BaGe2P2 [P42mc] was studied in DFT-HSE06, where its calculated minimum direct band gap equals 1.35 eV and its calculated band gap with SOC equals 1.25 eV. Y6SnBi2Te3 [C2/m] was studied in r2SCAN+rVV10, where its C_abs/V of a small sphere in water (400–700 nm) equals 13 μm²/μm³ and its C_abs/V of a small sphere in water (700–1350 nm) equals 8.9 μm²/μm³. Within r2SCAN+U, Ba2CuIr3O12 [P-1] is found to have a 2p orbital population per O atom (occupied states) of 4.9 and a centroid of the occupied O 2p PDOS (EF = 0) of -3.66 eV. Within r2SCAN+U+rVV10, CuAmBr6 [C2/m] is found to have a ΔHf of -1.0 eV/atom. Ca2InAl [Fm-3m] was studied in DFT-r2SCAN, where its ε″ (interband, 0.5 eV) equals 3.6, its ε″ (interband, 0.75 eV) equals 4.1, its ε″ (interband, 1 eV) equals 10, its ε″ (interband, 1.25 eV) equals 13, its ε″ (interband, 1.5 eV) equals 19 and its ε″ (interband, 2 eV) equals 14. Cs2PuO2Br4 [P21/c] was studied in r2SCAN+U, where its 5p orbital population per Cs atom (occupied states) equals 6.0, its cesium 5p band centre (filled states only, valence band top at zero) equals -6.44 eV, its 6d orbital population per Pu atom (occupied states) equals 1.7, its plutonium 6d band centre (filled states only, valence band top at zero) equals -3.02 eV, its 5f orbital population per Pu atom (occupied states) equals 4.9 and its plutonium 5f band centre (filled states only, valence band top at zero) equals -2.27 eV. FeGe2 [C2/m] was studied in DFT-r2SCAN, where its elastic stiffness C11 equals 245 GPa, its elastic stiffness C12 equals 66.3 GPa, its elastic stiffness C13 equals 53.0 GPa, its elastic stiffness C22 equals 133 GPa, its elastic stiffness C23 equals 78.8 GPa and its elastic stiffness C33 equals 199 GPa. Within DFT-r2SCAN, ZrPt2In7 [I4/mmm] is found to have a Zr 4d partial density of states at the Fermi level per eV per Zr atom of 0.78, a Pt 5d partial density of states at the Fermi level per eV per Pt atom of 0.12, an In 5s partial density of states at the Fermi level per eV per In atom of 0.058 and an In 5p partial density of states at the Fermi level per eV per In atom of 0.18. Within DFT-r2SCAN, Y2MgSn2 [P4/mbm] is found to have an average partial charge on yttrium by Bader partitioning of 1.51 e, an average partial charge on magnesium by Bader partitioning of 1.11 e and an average partial charge on tin by Bader partitioning of -2.06 e. Within DFT-r2SCAN, AgGa4Al [C2/c] is found to have a ΔHf of 0.1 eV/atom. Ca2MgZn3Ge4 [P-4m2] was studied in DFT-r2SCAN, where its DOS(EF) equals 0.20 per eV per atom. Mg3Ag4Al2 [C2/m] was studied in DFT-r2SCAN, where its average volume per atom equals 18 Å^3/atom. LiMgPdSn [F-43m] was studied in DFT-r2SCAN, where its NN Li–Mg separation equals 2.80 Å, its NN Mg–Pd separation equals 2.80 Å and its NN Pd–Sn separation equals 2.80 Å. Na2YAcSe4 [P2/m] was studied in r2SCAN with spin–orbit coupling, where its r2SCAN+SOC band gap equals 2.31 eV. LiSn3Cl7 [C2221] was studied in r2SCAN+rVV10, where its zz component of the Li electric-field-gradient tensor in its principal axis system equals 0.027 ×10²¹ V/m², its asymmetry parameter of the electric field gradient at Li equals 0.83, its magnitude of the Li quadrupole coupling constant equals 0.026 MHz and its highest-frequency Li NQR line equals 0.014 MHz. BaPt4Au8 [I4/mmm] was studied in DFT-r2SCAN, where its average volume per atom equals 19 Å^3/atom.